DFT-r2SCAN gives Cu2ZnSiSe2S2 (C2) an electron m* (∥ b) of 0.19 m_0, an electron effective mass at 6° from the c axis of 0.19 m_0 and a m_e* (6° from a*) of 0.23 m_0.
r2SCAN+rVV10 predicts that Fr2AcAgCl6 (Fm-3m) has a highest Cl NQR frequency of 3.35 MHz.
DFT-r2SCAN gives LiCoPtS₄ (Imma) a m*_h,a of 2.6 m_0, a m*_h,b of 2.8 m_0 and a m_h* along c of 3.9 m_0.
DFT-r2SCAN gives Ca2YAg3 (P4/mmm) an EFG V_zz (Ca) of -0.55 ×10²¹ V/m², an asymmetry parameter of the electric field gradient at Ca of 0.00, a Ca quadrupolar coupling constant C_Q (absolute value) of 0.542 MHz, a highest Ca NQR frequency of 0.116 MHz, an EFG V_zz (Y) of 1.61 ×10²¹ V/m² and an asymmetry parameter of the electric field gradient at Y of 0.00.
r2SCAN+rVV10 shifted to the HSE06 gap gives K2NiSe2 (Immm) a static refractive index n(0) of 2.24, an ε_inf of 5.01, a refractive index at 589 nm of 2.39, a birefringence in the long-wavelength limit of 0.581, a 589 nm birefringence of 0.761 and a direct-transition absorption onset at α = 1 × 10⁴ cm⁻¹ of 3.04 eV.
r2SCAN+U predicts that Bi12VO20 (I23) has a mean Bader charge on bismuth atoms of 1.85 e, a mean Bader charge on vanadium atoms of 2.22 e and a mean Bader charge on oxygen atoms of -1.22 e.
DFT-r2SCAN gives La2Rh4Ga3 (Cmce) a cell volume per atom of 18.2 Å3/atom.
r2SCAN+U predicts that Na₃FeB₄O₉ (P2₁/m) has a cell volume per atom of 10.8 Å3/atom.